First-principles data

With PBEsol on HSE06 geometries, we obtain for the Bi(In) defect in bixbyite In2O3 (space group No. 206) (charge +1, spin 1/2, on the In site with 6 O at a mean 2.19 Å, about C2 symmetry, nucleus: In with 6 O at 2.12 to 2.26 Å, 3.42 Å from the atom with the most spin, mean of 2 alike) (remark: the sign means little, as η is near 1) a NQCC of ¹¹⁵In of -83.0 MHz.